Simulation summary

compound; symmetry; system; functional; result
Zn6SeSTe4; C222; -; GLLB-SC; mean electron effective mass 0.11 m_e
CoIn2Na3O6(010) surface; C2/m, #12; t_film = 9.4 Å; LDA; ionization energy 4.05 eV